Simulation summary

| Formula | System | Functional | Remark | Result |
|---|---|---|---|---|
| bare (110) face of tungsten | reaction [C5H7O2]* + Mo(NtBu)2(NMe2)2 → NMe2* + [C5H7O2]Mo(NtBu)2(NMe2)* (Mo(NtBu)2(NMe2)2 = bis(tert-butylimido)bis(dimethylamido)molybdenum) at a full inhibitor layer of acetylacetone (enol) (bound by Hacac → C5H7O2* + ½ H2; 2.7 per nm²), less one molecule per cell,, supercell area of 1.48 nm² | optB88-vdW//r2SCAN+rVV10 | not checked against measurements; from a constrained structure, not a true saddle | ΔE_TS (vs. separated reactants) 1.53 eV; E_a from the adsorbed state 1.87 eV |
| non-crystalline Al2O3 with 7.2 surface OH groups per square nanometer | reaction O-[C3H9Si]* + MoF6 → O-MoF5* + [C3H9Si]F at a full inhibitor layer of (dimethylamino)trimethylsilane (bound by SiMe3(NMe2) + H* → SiC3H9* + C2H7N; 2.7 per nm²), supercell area of 1.11 nm² | optB88-vdW//r2SCAN+rVV10 | not checked against measurements; one patch of a glass that a learned potential made; the slab has a lower form | ΔE_TS (vs. separated reactants) 0.49 eV; E_a from the adsorbed state 1.12 eV; final-state energy with products adsorbed, relative to reactants at infinite separation -1.12 eV; E(separated products) − E(separated reactants) -1.11 eV |
| bare (0001) face of ruthenium | reaction [C5H9O2]* + Hf(NMe2)4 → NMe2* + [C5H9O2]Hf(NMe2)3* (Hf(NMe2)4 = tetrakis(dimethylamido)hafnium) at a full inhibitor layer of pivalic acid (bound by tBuCOOH → C5H9O2* + ½ H2; 3.8 per nm²), less one molecule per cell,, supercell area of 1.57 nm² | rev-vdW-DF2//r2SCAN+rVV10 | not checked against measurements | ΔE_TS (vs. separated reactants) 1.32 eV; E_a from the adsorbed state 2.15 eV |
| non-crystalline SiO2 with 4.1 surface OH groups per square nanometer | reaction O-[C3H9Si]* + Hf(OtBu)4 → O-Hf(OtBu)3* + [C3H9Si]OtBu (Hf(OtBu)4 = tetrakis(tert-butoxo)hafnium) at a full inhibitor layer of (dimethylamino)trimethylsilane (bound by SiMe3(NMe2) + H* → SiC3H9* + C2H7N; 2.8 per nm²), less one molecule per cell,, supercell area of 1.45 nm² | optB88-vdW//r2SCAN+rVV10 | not checked against measurements; one patch of a glass that a learned potential made; the slab has a lower form | ΔE_TS (vs. separated reactants) 1.70 eV; E_a from the adsorbed state 3.08 eV; final-state energy with products adsorbed, relative to reactants at infinite separation 1.16 eV; E(separated products) − E(separated reactants) -0.19 eV |
| amorphous HfO2 with 6.7 OH per nm² | reaction O-H* + Ru(EtCp)2 → O-Ru(EtCp)* + EtCpH (Ru(EtCp)2 = bis(ethylcyclopentadienyl)ruthenium) at a full inhibitor layer of acetic acid (bound by AcOH + OH* → C2H3O2* + H2O; 6.7 per nm²), less one molecule per cell,, 1.19 nm² cell | rev-vdW-DF2//r2SCAN+rVV10 | not checked against measurements; a surface atom is drawn up, over an unknown barrier; an unconfirmed saddle; one patch of a glass that a learned potential made | ΔE_TS (vs. separated reactants) 1.97 eV; E_a from the adsorbed state 2.57 eV; E_TS(inhibited) − E_TS(uninhibited), each at its best site 1.15 eV |
| amorphous Si3N4 with 4.3 NH2 and 4.3 NH per nm² | reaction N-H* + Hf(NMe2)4 → N-Hf(NMe2)3* + HNMe2 (first ligand exchange), surface supercell of 1.16 nm² | rev-vdW-DF2//r2SCAN+rVV10 | r2SCAN+rVV10 missed its lab check on barriers; its edge-sharing tetrahedra may be unusually reactive; one patch of a glass that a learned potential made | relative energy of the transition state (zero = separated reactants) -0.60 eV; reverse barrier from the adsorbed products 0.55 eV; E_a,overall incl. desorption (largest energy increase from any state to a later one) 0.54 eV |